formula; case; functional; remark; energy relative to AbCaB CaBcA stacking [meV per unit cell]
parallel bilayer of Bi2SeTe2 in AbCaB AbCaB stacking; stacking sequence read from the bottom up, capital letters denote anions; HSE06-D3(BJ) on r²SCAN+rVV10 geometries; "not checked against measurements; sensitive to the layer spacing, which this method didn't relax"; 53.57